According to r2SCAN meta-GGA, Y₁₂Pd₅In(110) [Immm, #71] has a γ_surf of 1.14 J/m².
According to r2SCAN meta-GGA, CaV4O9 [P4/n] has a modulus of rigidity (G) of 46 GPa and a tensile modulus of 112 GPa.
At the r2SCAN meta-GGA level, Dy₂CdTe₄ [Fd-3m, #227] shows a modulus of rigidity (G) of 15 GPa and a tensile modulus of 41 GPa.
According to r2SCAN meta-GGA, o-Ni₄B₃(101) (remark: on the second side of (101), with the saddle 0.07 eV below the gas) has a kinetic barrier to dissociative adsorption of NH₃ gas with the r2SCAN meta-GGA of 0.00 eV.
According to r2SCAN+rVV10, rock-salt SnSb [Fm-3m] has a bulk modulus of 61 GPa.
At the r2SCAN meta-GGA level, W4Cr5 [I4/mmm] shows a largest atom-resolved magnetic moment of 2.54 Bohr magnetons, a μ0M of 0.00 T, a magnitude of the spin polarization at the Fermi level of 0.00 % and an energy gain of the FM state over the most stable alternative spin configuration of -154 meV per magnetic atom.
At the RPBE level, the (114) surface of La3Ni4Si4 [Immm] (slab: large) shows an adsorption energy of atomic oxygen at the GGA-RPBE level of -1.72 eV.
At the HSE06 hybrid DFT level, Sr₂GeO₄ [Pna2₁, #33] shows a calculated band-gap energy of 5.47 eV.
According to r2SCAN meta-GGA, Ho₅Tl₂Ga(001) [I4/mcm, #140] has a workfunction of 3.40 eV.
At the RPBE level, the (10-10) surface of Ba5Co5O14 [P-3m1] shows an adsorption energy of atomic hydrogen at the GGA-RPBE level of -1.44 eV, a ΔE_CH₃* (RPBE) of -0.05 eV and a RPBE adsorption energy of H relative to that of CH₃ of -1.39 eV.
According to r2SCAN, against HSE06's band edges, a cadmium-on-silicon substitution (CdSi) in 24R-SiC [R3m, #160] has a donor level below the CBM of 2.01 eV, a defect acceptor level above the valence band edge of 1.14 eV, a depth of the defect's deepest level from the nearer band edge of 1.14 eV and a defect-related photoluminescence (PL) peak energy of 1.26 eV.
At the r2SCAN meta-GGA level, BaTa₂O₆ [Pbam, #55] shows a bulk modulus of 137 GPa.
According to r2SCAN+rVV10, In₃BiTe [P3m1, #156] has a net magnetization of 0.00 Bohr magnetons per atom.
At the r2SCAN meta-GGA level, CaHf(BO₃)₂ [R-3, #148] shows an electron polaron level below the CBM of 1.77 eV, a self-trapping energy of the electron polaron of 0.66 eV and an E_CBM − E_level for an electron self-trapped on boron of 0.00 eV.
At the r2SCAN meta-GGA level, CaAu₃Sn₂(102) [Pnma, #62] shows a workfunction of 3.85 eV.
At the r2SCAN meta-GGA level, interstitial Cu in Y2(CN2)3 [C2/m] (remark: may include the filling of a band) shows a binding energy of an extra copper atom to the host lattice of -2.46 eV.